DFT results

compound; symmetry; functional; ΔE_f [eV/atom]
AlSn2PO6; P-31c; r2SCAN+rVV10; -2.19
LiRh; Pm-3m; r2SCAN; 0.07